Calculated properties

the first intermediate in the aqueous cleavage of the Sn-O bond of Sn(OH)3-OSn(OH)3 (a cluster model of SnO2) by HF2⁻, 1 further explicit water, etchant at 1 mol/L, a path on which the metal first binds the new group; at this point: with the bond whole and a new group other than water on the metal; B3LYP-D4/C-PCM; distance between the central Sn and the leaving O: 2.082 Å; Sn-F bond length (entering group): 2.025 Å; angle subtended at the central atom by the added group and the leaving group: 175 °
Ge(100)-(2×1):H,OH (one of each per dimer, OH at the same end of every dimer in a row), band of the umbrella of CH3 bonded to N (3 modes per cell) at the reacting site after the step O-H* + Hf(NEtMe)4 → O-Hf(NEtMe)3* + HNEtMe, 1.3 nm² cell; rev-vdW-DF2 (remark: the product may have lower forms); ω_harm (intensity-weighted mean): 1402 cm⁻¹